DFT results

amorphous Si3N4 with 4.3 F and 4.3 NH per nm², etch step F2(g) → F (on a further H) + F (on a further N), with the surface's N-H parted, which frees HF (the first reaction of F2 near the Si-N back bond of (*N)3SiF), near the site: one N that starts bonded to Si at 1.74, Si at 1.77 and Si at 1.79 Å, 1.16 nm² cell / r2SCAN+rVV10 (remark: its edge-sharing tetrahedra may be unusually reactive; one patch of a glass that a learned potential made; one site of one small amorphous model; the surface is metastable, as it has a lower form) / change in the cell's outward dipole (with the products adsorbed, from the surface before the step) -0.49 e Å
(2×1) Si(100) with one hydrogen atom chemisorbed on each atom of the surface dimers, etch step (*Si)SiI3 + I2(g) → *SiI + SiI4(g) (I2 breaking the last Si-Si back bond; once the site has reacted with 2 HI), simulation cell of 1.18 nm² / r2SCAN+rVV10 (remark: may include the relief of strain in an etched pit) / change in the cell's outward dipole (after the step, with any gaseous product gone, from the surface before the step) 0.06 e Å
Ge(110), with one F on each top Ge atom, etch step (*Ge)GeF3 + H2O(g) → *GeH + GeF3(OH)(g) (H2O breaking the last Ge-Ge back bond; once the site has reacted with 2 F2), 1.36 nm² cell / r2SCAN+rVV10 (remark: may include the relief of strain in an etched pit; other bonds change too) / change in the cell's outward dipole (after the step, with any gaseous product gone, from the surface before the step) 0.13 e Å